First-principles data

Formula; Space group; System; Method; Remark; Result
a-InGaZnO4 at a low density of 5.24 g/cm³; -; "H atom (of a hydroxyl; nearest O at 0.977 and 2.00 Å; its O has Ga at 1.88 Å (which has 4 O), In at 2.17 Å (5 O)) at interstitial H (charge +1; as a hydroxyl; nearest metals Ga at 2.3 Å, Zn at 2.5 Å, In at 2.6 Å, Ga at 2.8 Å and Zn at 3.4 Å)"; LAK on r2SCAN geometries; "such values missed their lab check, which had only other elements; a learned potential made the glass; includes a lasting rearrangement of the glass"; "nuclear quadrupole coupling constant C_Q of ²H 0.259 MHz; quadrupole asymmetry parameter η 0.11"
polar orthorhombic HfO2; #29; tantalum-on-hafnium substitution (TaHf), net spin 0 μB at charge -3 and 1 μB at charge -4; DD-r2SCAN; such barriers missed their lab check, and real ones can be far lower; "E_b,n (classical, CC diagram, q = -3 before capture) 0.00 eV; electron capture barrier from Marcus theory (initial charge state -3) 0.01 eV"
Mo(110) bearing 0.9 terrace F per nm²; -; etch step *Mo + *F → MoF(g) (the Mo is an adatom, and takes F from the terrace), 1.12 nm² cell; transition-state theory on r2SCAN+rVV10; "not checked against measurements; a higher saddle may lie on the way; the products lie above the transition state"; "log10(k/s⁻¹) for barrier crossing at 25 °C 4.5; log10(k/s⁻¹) for barrier crossing at 250 °C 8.2; log10(k/s⁻¹) for barrier crossing at 600 °C 10.1"
Si-I; -; erbium substitutional (ErSi), charge +1, Er relaxed off the site, no free-carrier scattering, 1e20 defects/cm³; r2SCAN + T-matrix and Boltzmann transport; "this method missed its lab check on dopants that give free carriers; rough, as its electronic state depends on the k-points; sensitive to a small gap between the defect's levels"; "lattice thermal conductivity (LTC) at T = 200 K 57.3 W/m·K; lattice thermal conductivity (LTC) at T = 400 K 37.6 W/m·K; lattice thermal conductivity (LTC) at T = 600 K 29.2 W/m·K"
RuCpEt(CO)2 adsorbed on amorphous SiO2 with 2.1 OSiMe3 and 2.1 OH per nm²; -; coverage 0.69 per nm², intact; r2SCAN+rVV10; "one small patch, and a learned potential made the glass; the surface is metastable, as it has a lower form"; "surface deformation energy 0.07 eV; adsorbate preparation energy 0.00 eV; adsorbate-surface interaction energy E_int at the adsorbed geometry -0.87 eV; E_c^nl contribution to E_ads -0.52 eV"
Ru; #194; step along the [-12-10] direction, of the type produced by an offcut toward (0001), on the (10-11)-oriented surface, unreconstructed, terrace ending in a close pair of planes, one layer high, from the vicinal (10-12) surface with terraces 6.0 Å wide, second lowest-energy edge termination in PBEsol, whose least coordinated atom is Ru with 7 neighbours; RPBE on rescaled PBEsol geometries; such dipoles came out smaller than the few measured ones; step dipole per period along the edge (positive values lower the work function) 0.192 D
dipolar dissociation (DD) channel e⁻ + TaCl3Br → Cl⁻ + [TaCl2Br]⁺ + e⁻ (gas phase); -; -; r2SCAN-D4//ωB97X-D3(BJ); not checked against measurements; thermodynamic threshold (T = 0 K) 8.27 eV
zinc-blende InP; F-43m; Y on In's site, neutral; DFT-PBEsol; -; isotropic on-site force constant of Y 9.5 eV/Å²
interface model of orthorhombic Hf0.5Zr0.5O2(100) on a-SiO2; -; "Si atom (bonded to 4 O at 1.59 to 1.64 Å; 3.5 Å from the defect's centre; 0.6 Å into the amorphous SiO2 from the interface) at interstitial H (charge +1; 0.4 Å into the orthorhombic Hf0.5Zr0.5O2 from the interface) in a stack"; PBEsol ΔSCF on HSE06 geometries; "atoms' shifts narrowly missed their lab check; one small model of the interface; the alloy is an ordered stand-in; the frozen core made Si's shifts 12% too large in test molecules"; "defect-induced shift in the Si 2p binding energy of the same atom 0.19 eV; initial-state part of the defect-induced Si 2p BE shift (same atom, with vs. without the defect) 0.21 eV; final-state component of the Si 2p CLS vs. the same atom in the defect-free cell -0.02 eV"
a-Si3N4 with 4.3 NH2/nm² and 4.3 NH/nm²; -; "reaction C6H4N3* + H2O → benzotriazole + OH* at a full inhibitor layer of benzotriazole (bound by benzotriazole + NH2* → C6H4N3* + NH3; 3.4 per nm²), 1.16 nm² cell"; optB88-vdW//r2SCAN+rVV10; "r2SCAN+rVV10 missed its lab check on layers' densities and losses; its edge-sharing tetrahedra may be unusually reactive; one patch of a glass that a learned potential made; the saddle covers only part of the step; the slab has a lower form; the top comes before the co-reactant splits"; "activation energy from the adsorbed state 1.74 eV; energy of the transition state with respect to the separated reactants 1.09 eV"